Simulation summary

Sb2Se2S, 2D sheet
functional: r²SCAN
remark: doubtful: it includes the strain energy of another functional's geometry
enthalpy of mixing from the two-dimensional end members Sb2S3 and Sb2Se3 of the same structure type: -0.179 meV per atom

Sb4Se5S, 2D sheet
functional: PBE+D3
remark: doubtful: the cell and its end members may not have kept one structure
enthalpy of mixing from the two-dimensional end members Sb2S3 and Sb2Se3 of the same structure type: -5.944 meV per atom